Computed values

| crystal | space group | system | theory | remark | result |
|---|---|---|---|---|---|
| Cr3Al4(1 0 0) slab | I4/mmm | 6.0 Å thick film | PBEsol | - | surface formation energy 2.34 J/m² |
| TaW7 | Pm-3 | Mn at the W position (14-fold site), x_Mn = 3.57% | rev-vdW-DF2 | - | density of states within about 0.4 eV of the Fermi energy 0.574 states/eV per atom |
| V6MoFe | Pm-3 | neutral Mo vacancy, supercell size: 32 atoms | r2SCAN | - | density of states within about 0.4 eV of the Fermi energy 1.067 states/eV per atom |
| Zr3TaWC5 | R3m | vanadium at the Zr position (site 3 of 3), 1 in every 12 substituted | r2SCAN | doubtful: the result may have an error that comes from the set-up or the analysis | energy of substitution 1.35 eV |